Computed values

We ran r2SCAN meta-GGA on ordered Rb1.5K0.5RuO4 (No. 164) and found that its electrons per atom (filled shells, Rb 4p) is 6.0, its band centre from the valence band top (filled shells, Rb 4p) is -10.67 eV, its electrons per atom (filled shells, K 3p) is 5.9, its band centre from the valence band top (filled shells, K 3p) is -12.87 eV, its electrons per atom (filled shells, Ru 4d) is 5.4 and its band centre from the valence band top (filled shells, Ru 4d) is -5.73 eV.
When SnPtSi (No. 166) is calculated with r2SCAN meta-GGA, the states at the Fermi level per eV per atom of its element (Pt 5d) is 0.18, the states at the Fermi level per eV per atom of its element (Sn 5s) is 0.055, the states at the Fermi level per eV per atom of its element (Sn 5p) is 0.39 and the states at the Fermi level per eV per atom of its element (Si 3p) is 0.27.
We ran r2SCAN meta-GGA on CaZrIr2Al (I-4m2) and found that its plasma frequency is 3.45 eV, its rms Fermi velocity is 4.27 ×10⁵ m/s, its resistivity times mean free path is 19.2 ×10⁻¹⁶ Ω m², its lowest plasma frequency is 3.33 eV, its highest plasma frequency is 3.67 eV and its resistivity times mean free path along best axis is 16.1 ×10⁻¹⁶ Ω m².
When PbLa2Sb (No. 63) is calculated with r2SCAN+rVV10, the nearest neighbours (La–Sb) is 3.14 Å and the nearest neighbours (Pb–Pb) is 3.27 Å.
When Sn3AlZr2 (No. 38) is calculated with r2SCAN meta-GGA, the mean interband ε2 from 800 to 2500 nm is 28.
We ran r2SCAN meta-GGA on CaBiTiO5 (P21/c) and found that its computed band gap is 0.00 eV.
We ran r2SCAN+rVV10 on C28H22CuN8O6 (No. 2) and found that its magnetic moment is 0.02 μB/atom.
We ran r2SCAN meta-GGA on ordered LaNi2Ge0.5Si1.5 (No. 115) (remark: metallic, and in good metals electrons carry most of the heat) and found that its bulk over shear modulus is 2.11, its longitudinal sound speed is 5.54 km/s, its transverse sound speed is 2.99 km/s, its mean sound speed is 3.34 km/s, its Debye temperature is 392 K and its minimum lattice thermal conductivity is 1.0 W/(m K).